B20 CoSi, (110) in-plane biaxial strain of -1.5% by B3LYP -> calculated lowest direct band-gap energy E_dir 0.606 eV
CaPbTl2Se2Br2 in R3m, rhombohedral by PBE0 -> calculated lowest direct band-gap energy E_dir 2.516 eV
Na6SnS4 in P63mc by HSE06 -> calculated lowest direct band-gap energy E_dir 2.022 eV
C10H2Br2O2S2 in C2/c, monoclinic by r2SCAN+rVV10 -> calculated lowest direct band-gap energy E_dir 0.966 eV
Al4CO4 in Cmc21, +4.5% shear strain between [010] and [100] by evGW0@r2SCAN -> calculated lowest direct band-gap energy E_dir 6.444 eV, median optical excitation energy 12.04 eV
KNiO6I in P312, trigonal, +2.4% axial strain in the [0001] direction by HSE06 -> calculated lowest direct band-gap energy E_dir 3.269 eV, strain-induced change in total energy 1.401 meV/atom, uniaxial stress (tension positive) 1.338 GPa
WO3 in P4/nmm, +2.25% shear strain between [100] and [001] by BLYP -> calculated lowest direct band-gap energy E_dir 0.703 eV [measured: unstrained WO3 (P21/c): smallest direct gap = 3.5 eV (direct optical gap, photoelectrochemical)]
CsAlS2 (cesium aluminum sulfide) in C2/c, monoclinic, -0.75% axial strain in the [010] direction by r²SCAN -> calculated lowest direct band-gap energy E_dir 4.126 eV
LiAgScAlS4 in I-4 by DD-r2SCANH -> calculated lowest direct band-gap energy E_dir 4.349 eV
InGa3Al3As7 (indium gallium aluminum arsenide) in R3m, rhombohedral by HSE06 -> calculated lowest direct band-gap energy E_dir 1.238 eV
CsLaCdCl6 (cesium lanthanum cadmium chloride) in P312, trigonal by AM05 -> calculated lowest direct band-gap energy E_dir 4.226 eV
Cd6S2SeTe3 in Cm, monoclinic by GGA-PBEsol -> calculated lowest direct band-gap energy E_dir 0.301 eV
CaC2 (calcium carbide) in I4/mmm, tetragonal by HSE06 -> calculated lowest direct band-gap energy E_dir 3.637 eV
HfOS in P213, cubic, -1.5% axial strain in the [001] direction by HSE06@PBE -> calculated lowest direct band-gap energy E_dir 4.857 eV
Li2AuTaSe2S2 in Fmm2 by HSE06 -> calculated lowest direct band-gap energy E_dir 2.002 eV, harmonic mean of the directional hole effective masses 1.095 m_0
SrZrTeO6 in P312 by r2SCAN0 -> calculated lowest direct band-gap energy E_dir 5.939 eV